First-principles data

Calculations on an O atom (bonded to 1 Ga and 3 Zn; 3.24 Å from the defect) at interstitial H (charge -1; as a hydroxyl; nearest metals Zn at 2.4 Å, Zn at 2.5 Å, Zn at 2.6 Å, Ga at 2.6 Å and Zn at 3.0 Å) in amorphous InGaZnO_x (In/Ga/Zn molar ratio 1/3/6) with LAK on r2SCAN geometries (remark: such values missed their lab check; a learned potential made the glass; metals trap two of the electrons, and in HSE06 such forms are almost never as stable as charge +1; includes a lasting rearrangement of the glass; the sign means little, as η is near 1) yield a ¹⁷O quadrupole coupling constant (C_Q) of 2.07 MHz. With PBEsol + defect scattering theory, we obtain for substitutional Ag (AgIr) in Ir (iridium) (space group Fm3̄m) a residual resistivity increase per at.% of defects, dilute limit of 3.21 μΩ cm per at.%. Calculations on an isolated pair of neutral Be and As atoms (lowest electronic state found, relative to the separate atoms) with scalar-relativistic MP2 (remark: not checked against measurements) yield a two-body interaction energy at 0.35 Å separation of 773.9 eV, a two-body interaction energy at 0.4 Å separation of 566.6 eV, a two-body interaction energy at 0.45 Å separation of 418.8 eV, a two-body interaction energy at 0.5 Å separation of 310.1 eV, a two-body interaction energy at 0.6 Å separation of 174.4 eV and a two-body interaction energy at 0.7 Å separation of 103.6 eV. With HSE06-D3(BJ)//r2SCAN+rVV10, we obtain for the reaction N-H* + B2H6 → N-B2H5* + H2 (first ligand exchange) on β-Si₃N₄(0001) terminated with 6.0 NH₂ and 6.0 NH groups per nm² (1.50 nm² slab cell) (remark: not checked against measurements; other bonds change too) a reaction energy from separated reactants to separated products of -0.71 eV, a pre-desorption reaction energy, from separated reactants to adsorbed products of -0.79 eV and a ΔE_des of the gaseous product of 0.08 eV. With B2GP-PLYP-D3(BJ)//ωB97X-D3(BJ), we obtain for gaseous CrOBr2 (name: dibromooxochromium) (remark: not checked against measurements; spin-contaminated) a vertical ionization energy of 10.69 eV, an adiabatic ionization energy of 10.58 eV, a VEA of 2.43 eV and an adiabatic electron affinity of 2.88 eV. With HSE06-D3(BJ)//r2SCAN+rVV10, we obtain for TiCl4 adsorbed on Cu2O(100) with 5.6 bridging OH per nm² (a model of copper's native oxide) (1.43 nm² cell) (remark: not checked against measurements; includes a rearrangement of the surface) an adsorption energy of the intact molecule, negative when bound of -1.24 eV. Calculations on SiH₂I_ads → SiHI_ads + H_ads on silicon-terminated tetragonal MoSi₂(112) with harmonic transition-state theory on rev-vdW-DF2 (remark: this method missed its lab check on barriers) yield a log10 of the rate constant of the forward reaction in s⁻¹ at 200 °C of 6.2, a log10 of the rate constant of the forward reaction in s⁻¹ at 300 °C of 7.3, a log10 of the rate constant of the forward reaction in s⁻¹ at 400 °C of 8.1 and a 300 °C reverse rate constant per site at unit coverages, log10(k/s⁻¹) of 4.4. Calculations on a C atom (bonded to 3 H and C) of intact adsorbed BuOH on clean TiN(100) (surface coverage 0.86 nm⁻²) with r2SCAN on r2SCAN+rVV10 geometries yield a ground-state partial charge on C from Bader analysis of 0.07 e. With HISS, we obtain for an Ag–H defect pair (Ag_Si–Hᵢ) in Si (elemental silicon) (spin magnetic moments of 1 and 0 μB in charge states -1 and -2, respectively) (remark: this level is far from its measurements) a total mass-weighted distortion ΔQ (-1/-2) of 1.72 amu^½ Å and a maximum ionic displacement between the -1 and -2 charge states of 0.13 Å. Calculations on Sn(NMe2)4 adsorbed on bare anatase TiO2(101) (not dissociated, surface concentration 0.52E14 cm-2) with r2SCAN+rVV10 yield a slab deformation energy of 0.63 eV, an adsorbate distortion energy of 0.83 eV, an interaction energy (E_int) of the distorted fragments, adsorbate and surface of -3.96 eV and a ΔE_c,nl on adsorption (nonlocal dispersion term) of -0.93 eV. Calculations on NaCl-type AlN with Yb substituting 4.17% of the cations (zero stress, one Al₄₆Yb₂N₄₈ special quasirandom structure (SQS)) with HSE06 on r2SCAN+rVV10 geometries (remark: not checked against measurements; 4f levels left out) yield a valence band offset relative to the wurtzite phase (anion-aligned) of 0.95 eV and a conduction-band offset relative to the wurtzite phase, aligned at the anions of 0.87 eV. With DFT (r2SCAN), we obtain for a Ga atom (with a share of the trapped electrons; neighbours O at 1.91, 1.95, 1.95 and 2.03 Å; nearest metal Ga at 2.77 Å; 1.9 Å from the defect) at an O vacancy (charge 0; the missing O was bonded to 2 In and 2 Ga; nearest metals Ga at 1.5 Å, Ga at 1.9 Å, In at 2.4 Å, In at 2.5 Å and Zn at 3.5 Å) in amorphous InGaZnO_x (In/Ga/Zn molar ratio 4/2/3) (remark: a learned potential made the glass; it may ionize in a larger cell) an increase in s-electron count within the atomic sphere relative to the same atom without the defect of 0.06.